Computed values

Crystal & Symmetry & Method & Relative energy E$_{rel}$ (reference: Cmmm ordering) [meV/atom] \\
\hline
ordered Sn$_{0.5}$Ge$_{0.5}$O$_{2}$ & #71 & GGA-PBE & -1.812 \\